Simulation summary

With r2SCAN, we obtain for tetragonal Sc3Ru2Ga (space group No. 123) (+2% biaxial strain parallel to (001)) a lattice constant a of 3.324 Å, a lattice constant c of 9.495 Å, a density of 6.437 g/cm³, a mean distance to the nearest neighbour of 2.790 Å, a shortest distance from Sc to its first shell of neighbours of 2.745 Å and a longest distance from Sc to its first shell of neighbours of 3.452 Å.